DFT results

Q: What does HSE06@PBE give for neutral antisite gallium on the aluminum sublattice (next to 1 As and 3 P) in Al₂As₃Ga₄P₃ (P1) (36-atom supercell)?
A: The calculated widest DOS gap near the Fermi level EF is 2.170 eV and the calculated occupied-unoccupied gap is 2.170 eV.

Task: estimate the PBEsol result for cesium silver oxide (CsAgO) (I4/mmm).
Answer: second-order elastic constant C44 5.37 GPa, isotropic Poisson ratio (VRH) 0.337, polycrystalline longitudinal sound velocity 2.597 km/s, transverse elastic wave velocity in the polycrystal 1.288 km/s and Debye temperature derived from elastic moduli 144.8 K

Task: estimate the PBE result for LiPSe₂ (Cc).
Answer: crystal density 3.691 g cm⁻³, mean NN distance 2.399 angstrom, lattice constant a 12.33 angstrom, unit cell dimension b 5.580 angstrom, cell parameter along the c axis 5.534 angstrom and lattice parameter β (conventional cell) 112.2 deg

Task: estimate the PBEsol result for the (112̄0) facet of scandium copper gallium oxide (ScCu₂GaO₄) (P3̄m1) (6.2 Å thick layer).
Answer: conduction band minimum below the vacuum level 3.50 eV

Q: What does PBEsol give for a neutral Cd vacancy in Rh2CdSn (Fm-3m) (32-atom cell, from the pure elements)?
A: The energy of formation is 0.84 eV.

Q: What does PBEsol give for the (112̄0) facet of intermetallic Au₃AgIn (P3m1) (4.6 Å thick layer)?
A: The electronic DOS in a window of about ±0.2 eV centered on the Fermi energy is 0.293 states/eV per atom.

Q: What does LDA give for the (010) facet of ordered Zr₀.₅Ti₀.₅Si (Pmc2₁) (10.2 Å thick layer)?
A: The γ_surf is 2.64 J m-2.

Task: estimate the PBEsol result for Ag₄FO (P2/m).
Answer: atomic volume 14.0 Å³ per atom

Task: estimate the PBE+D3(BJ) result for a neutral tungsten-site vacancy in NbSSe₃W (P3m1) (24-atom supercell).
Answer: average outward relaxation of the first-neighbor shell around the defect 0.000 angstrom and maximum atomic displacement in the host lattice 0.067 angstrom

Task: estimate the MACE-MPA-0 (machine-learned potential) result for the (010) surface of GeSiO4 (P21212) (4.7 Å film).
Answer: γ_surf 0.59 J m-2

Task: estimate the PBE result for cobalt manganese tungsten phosphide (Co₂MnWP₂) (Pmn2₁).
Answer: atomic volume 11.8 Å³ per atom

Q: What does PBEsol give for the (010) facet of yttrium scandium gallium nitride (Y₂ScGaN₄) (Cm) (6.5 Å thick layer)?
A: The γ_surf is 1.57 J m-2.

Task: estimate the PBE result for an antimony substitutional on sulfur in ordered SnS₀.₄Se₀.₆ (C2/m) (1 in every 6 substituted).
Answer: substitution energy 1.27 eV

Task: estimate the r2SCAN+D3(BJ) result for an ultrathin sheet of MoSSe (Cm) (2 monolayers).
Answer: mean NN distance 2.440 angstrom, distance between the outermost atomic planes 9.802 angstrom and average spacing between adjacent layers 6.383 angstrom

Q: What does LDA give for the (110) facet of intermetallic Fe₃Sn (Fm3̄m) (6.3 Å thick layer) (remark: doubtful: it includes the strain energy of another functional's geometry)?
A: The γ_surf is 2.09 J m-2.

Q: What does PBEsol give for the (112̄0) facet of CGeSiSn (R3m) (5.6 Å thick layer)?
A: The electronic DOS in a window of about ±0.2 eV centered on the Fermi energy is 0.439 states/eV per atom.